First-principles data

We ran PBE on Y2Hf4O11 (C2) and found that its net magnetization is 0.00 μB per atom.